DFT results

Formula; Space group; System; Theory; Remark; Result
hexagonal Pd2Ge; P-62m; -2% biaxial strain in the (0001) plane; PBEsol; -; "DOS within ~0.2 eV of EF 0.215 states/eV per atom; E_strain 3.557 meV/atom; mean in-plane normal stress in the tension-positive convention -2.241 GPa"
Nb6GePt; Pm-3; -; SG4; doubtful: the average over energy may be far from the value at the Fermi level itself, and can even change the other way; DOS within ~0.2 eV of EF 1.491 states/eV per atom
WPtAg intermetallic; P4/nmm; +1.2% biaxial strain in the (001) plane; TM; -; "DOS within ~0.2 eV of EF 0.394 states/eV per atom; E_strain 5.260 meV/atom; mean in-plane normal stress in the tension-positive convention 4.393 GPa"
TiIr4Pt intermetallic; F-43m; -; r2SCAN+SOC; -; DOS within ~0.2 eV of EF 1.211 states/eV per atom
TaMoCoPt intermetallic; Pmmm; -; SCAN+rVV10; -; "DOS within ~0.2 eV of EF 0.455 states/eV per atom; avg. Fermi velocity vF 6.104 10⁵ m/s"
Ru4GeSi; P4/mmm; on the lattice of Pt4GeSi; WC; -; DOS within ~0.2 eV of EF 1.472 states/eV per atom
HfCu4ZnAl2; P4/mmm; -; r2SCAN+SOC; -; DOS within ~0.2 eV of EF 0.301 states/eV per atom
yttrium indium sulfide (Y2In2S); R-3m; -; r2SCAN; -; DOS within ~0.2 eV of EF 0.580 states/eV per atom